At the r²SCAN+SOC level, neutral interstitial B in Zr₂Sn (I4/mcm) (24 atoms per supercell) shows a density of electronic states g(E) within roughly 0.4 eV on either side of the Fermi level of 0.555 states/eV per atom. According to LDA, MoIr₇ (Fm3̄m) has a density of electronic states g(E) within roughly 0.4 eV on either side of the Fermi level of 0.802 states/eV per atom. At the LDA level, a neutral Rh monovacancy (4-fold site) in Mg₄Rh₇As₆ (Im3̄m) (34 atoms per supercell) shows a density of electronic states g(E) within roughly 0.4 eV on either side of the Fermi level of 0.365 states/eV per atom. At the v2-sregTM level, A15 V₃Au shows a density of electronic states g(E) within roughly 0.4 eV on either side of the Fermi level of 1.394 states/eV per atom. According to MS0, V substituting for Ti in Ti3FeAl3Si2 (P-62m) (16.7% V) has a density of electronic states g(E) within roughly 0.4 eV on either side of the Fermi level of 0.656 states/eV per atom. At the r2SCAN level, a substitutional Ge impurity at the Al site in Nb₄AlC₂ (Cmcm) (1 in every 4 substituted) shows a density of electronic states g(E) within roughly 0.4 eV on either side of the Fermi level of 0.399 states/eV per atom. At the SOGGA level, neutral interstitial Kr in ZrPd₁₂Bi₃ (P4/mmm) (32 atoms per supercell) (remark: doubtful: the average over energy may be far from the value at the Fermi level itself, and can even change the other way) shows a density of electronic states g(E) within roughly 0.4 eV on either side of the Fermi level of 0.452 states/eV per atom. At the LDA level, Ti₄Ta₄W₃ (C2/m) shows a density of electronic states g(E) within roughly 0.4 eV on either side of the Fermi level of 1.151 states/eV per atom.